crystal, symmetry, method, result
Y3GaO6, "Cmc2_1, No. 36", DFT (r2SCAN), self-trapped electron level depth 2.23 eV; self-trapping energy of the electron polaron 0.46 eV
Pb4Hf3TiO12, "Pm, No. 6", DFT (r2SCAN), self-trapped electron level depth 1.47 eV; self-trapping energy of the electron polaron 0.66 eV; EST (electron localised on a metal or metalloid) 0.66 eV
Na2ZrNbSi2O8(PO4), "Cc, No. 9", DFT (r2SCAN), self-trapped electron level depth 1.93 eV; self-trapping energy of the electron polaron 0.93 eV; energy level below the CBM of an electron self-trapped on Nb 1.93 eV
Zr3GeO8, "I-42m, No. 121", DFT (r2SCAN), self-trapped electron level depth 1.30 eV; self-trapping energy of the electron polaron 0.50 eV; energy level below the CBM of an electron self-trapped on Zr 1.30 eV
Zn3Ta2O8, "C2/c, No. 15", DFT (r2SCAN), self-trapped electron level depth 1.45 eV; self-trapping energy of the electron polaron 0.40 eV; energy level below the CBM of an electron self-trapped on Ta 1.45 eV